DFT results

* zinc-blende-type AlN alloyed with Gd at a cation fraction of 16.7%, unstressed, disorder represented by a single Al40Gd8N48 quasirandom cell: r2SCAN (remark: not checked against measurements) energy relative to the wurtzite phase 73.9 meV per formula unit
* Ge (space group Fd-3m, no. 227), coherent (111) twin boundary, 3% compressive strain normal to the plane, including the work done against the constant normal stress: HSE06 on r²SCAN geometries (remark: not checked against measurements) fault energy 40.4 mJ/m²
* Wulff-shaped particle of anatase (I41/amd) TiO2, with water at a chemical potential of -1.0 eV from a free molecule's energy at 0 K, from bulk and surface energies alone: r²SCAN+rVV10 (remark: this method missed its lab check; probably wrong, as the bulk phases come out in the wrong order) equivalent sphere diameter above which it is more stable than the rutile (P42/mnm) phase (at that phase's density) 2.6 nm
* wurtzite GaN, complex formed by a native gallium interstitial and a substitutional arsenic impurity at the nitrogen site, charge +3, atom: Ga with 3 N at 1.96 to 1.98 Å, 6 Ga at 2.45 to 2.62 Å and 1 As at 2.46 Å, part of the defect: r2SCAN Bader charge of Ga (ground state) 1.40 e, change in the Bader charge of Ga (from the perfect crystal) -0.21 e
* gaseous Mg2(dmamp)2(acac)2 in the saturated vapor over solid Mg2(dmamp)2(acac)2, molecular crystal, space group P-1, 1 formula unit per primitive cell: r²SCAN+rVV10//rev-vdW-DF2 (remark: the same calculation in rev-vdW-DF2 missed its lab check on differences between like compounds; melting and decomposition are ignored) mole fraction (at the temperature where the vapor pressure is 1 Torr) 1
* SiF4 surface species on NiSi(010) with Ni and Si in the outermost layer (axis lengths b < a < c): rev-vdW-DF2 zero-point energy change on adsorption 0.02 eV, net Bader charge on the adsorbate -0.06 e, work function change on adsorption (one adsorbate per 1.16 nm²) -0.01 eV, highest harmonic wavenumber of the adsorbate 981 cm-1
* β-Si3N4, iridium interstitial defect, total spin moment of 1 μB in the -2 charge state and 0 μB in the -3 charge state, with a metastable structure in the -2 charge state: HISS (remark: one charge is never the lowest (negative U); such values missed their lab check) vertical emission energy if radiative (electron capture at charge -2) 0.73 eV, vertical photoionization energy (electron release from charge -3) 3.25 eV, vertical emission energy if radiative (hole capture at charge -3) 3.38 eV, vertical photoionization energy (hole release from charge -2) 5.90 eV
* bare a-InGaZnO4, surface Ga atom (bonded to 4 O, and to N of the adsorbate; 1.8 Å below the adsorbate-free surface's top heavy atom) beside intact adsorbed Ti(NMe2)4, surface coverage 0.86 nm⁻²: r²SCAN ΔSCF on r²SCAN+rVV10 geometries (remark: its lab check passed, but had no case like this; one small patch, and a learned potential made the glass; at best metastable, as a reacted form is lower) core-level Ga 2p3/2 binding-energy shift (relative to the substrate's own line) -0.26 eV, initial-state part of the Ga 2p3/2 shift (relative to the substrate's own line) -0.28 eV, final-state (screening) part of the Ga 2p3/2 shift (relative to the substrate's own line) 0.02 eV
* wurtzite AlN (space group P63mc, no. 186), complex formed by an aluminum vacancy defect and a substitutional carbon impurity at the nitrogen site, -1 charge state, S = 1/2, symmetry close to Cs: HSE06 (remark: this charge is never the stable one) net spin on all the Al atoms 0.00 electrons, net spin on all the C atoms -0.03 electrons, net spin on all the N atoms 1.03 electrons
* Ru (space group Fm-3m, no. 225), Te substituting for Ru at an intrinsic stacking fault (ISF) on (111), with respect to the same site in the bulk: r²SCAN (VASP) (remark: not checked against measurements; the reference site may not be converged) site energy (1.1 Å from the fault's middle, in hexagonal stacking) 0.852 eV, site energy (3.2 Å from the fault's middle, in cubic stacking) 0.294 eV, site energy (5.4 Å from the fault's middle, in cubic stacking) -0.026 eV, site energy (9.8 Å from the fault's middle, in cubic stacking) -0.045 eV
* amorphous HfO2 surface at a coverage of 6.7 OH per nm², surface O atom (bonded to 2 H and Hf; donating 2 H bonds to O; 1.4 Å below the adsorbate-free surface's top heavy atom) beside intact adsorbed CF3COOH, surface coverage 0.84 nm⁻²: r²SCAN on r²SCAN+rVV10 geometries (remark: one small patch, and a learned potential made the glass; at best metastable, as a reacted form is lower; a bond of the surface opens) Bader charge of O (ground state) -1.38 e, Bader charge of O (with the core hole, counting its charge) -0.85 e
* monoclinic ZrO2 (space group P21/c), interstitial O, charge +2, atom: O with 2 O at 1.47 to 1.49 Å and 2 Zr at 2.29 to 2.60 Å, part of the defect: HSE06 ΔSCF on r²SCAN geometries (remark: such values missed their lab check) core-level O 1s binding-energy shift (relative to the mean over O's sites in the perfect crystal) 6.12 eV